Simulation summary

According to PBEsol, monoclinic Cu2SiS3 [Cc, #9] ((001) plane strained biaxially by +3%) (remark: doubtful) has a mean electronic relative permittivity of 9.294 and a long-wavelength refractive index (mean over directions) of 3.049.